First-principles data

With HSE, we obtain for a complex of an interstitial hydrogen atom and carbon incorporated on the oxygen sublattice in bixbyite indium oxide (defect charge 0, electron spin 1/2, point symmetry ~C1) (remark: this charge is never the stable one) a net spin on all the C atoms of 0.65 electrons, a net spin on all the H atoms of 0.07 electrons, a net spin on all the In atoms of 0.06 electrons and a net spin on all the O atoms of 0.22 electrons.